| compound | space group | system | theory | remark | result | lab value |
|---|---|---|---|---|---|---|
| CrW₄Ta₃ | P4/mmm, no. 123 | (110) surface plane, 6.7 Å slab | HSE06 | - | WF 4.88 eV | - |
| YB | Cmcm, no. 63 | (100) surface plane, 3.5 Å slab | GGA-PBEsol | - | surface energy 1.70 J m⁻² | - |
| ZnHg₄Se₂Te₃ | R3m, no. 160 | (112̄0) surface plane, 4.4 Å slab | GGA-PBEsol | - | surface energy 0.12 J m⁻² | - |
| alpha-ZrI2 | P21/m | sheet, 4 layers | r2SCAN+D3(BJ) | - | calculated bandgap 0.32 eV | bulk ZrI2 (α (β-MoTe2 type), P21/m): band gap 0.1 eV (approximate, electrical) |
| Hg₇Se₃Te₄ | Cm, no. 8 | neutral Se vacancy (site 1 of 3), 42-atom host supercell, chemical potentials taken from the elemental phases | LDA | doubtful: it includes the strain energy of another functional's geometry | E_f 1.79 eV | - |
| anti-CdI2-type dititanium oxide | P3̄m1, no. 164 | substitutional As impurity at the Ti site, sublattice concentration 1/18 | r²SCAN | - | substitution energy 1.17 eV | - |
| Cr₉W₃Mo | R3m, no. 160 | - | r²SCAN | - | E_f 0.29 eV atom⁻¹ | - |
| Ga₂InN₂As | Imm2, no. 44 | - | GGA-PBEsol | - | bulk elastic modulus 115 GPa | - |
| Ga₂FeY₈ | C2/m, no. 12 | - | WC | doubtful: it includes the strain energy of another functional's geometry | E_f -0.20 eV atom⁻¹ | - |
| L12 Ni₃Ge | - | (111) surface plane, 4.1 Å slab | LDA | - | density of states within about 0.2 eV of the Fermi energy 1.487 states/eV per atom | - |
| LiBC₂O₄F₂ | Cmcm, no. 63 | - | HSE06 | - | unit cell dimension a 6.401 Å; lattice constant b 11.72 Å; cell length c 6.438 Å | - |
| CuAu-type copper indium sulfide | - | substitutional Si impurity at the In site, sublattice concentration 1/8 | LDA | doubtful: it includes the strain energy of another functional's geometry | substitution energy 1.09 eV | - |